When Pt2NiSi in Fmmm is calculated with DFT (r2SCAN) (remark: doubtful: the average over energy may be far from the value at the Fermi level itself, and can even change the other way), the density of states within about 0.4 eV of the Fermi level is 0.488 states/eV per atom.
We ran SCAN+rVV10 on PtNi3 in I4/mmm (ferromagnetic) and found that its density of states within about 0.4 eV of the Fermi level is 1.063 states/eV per atom, its spin polarisation near the Fermi level is -69.72 % and its largest spin moment on one atom is 0.893 μB.
We ran DFT-LDA on MgAgZn2Se4 in C2 and found that its density of states within about 0.4 eV of the Fermi level is 0.551 states/eV per atom.
When Nb4GaS8 in F-43m (at 8 GPa) is calculated with WC, the density of states within about 0.4 eV of the Fermi level is 0.466 states/eV per atom.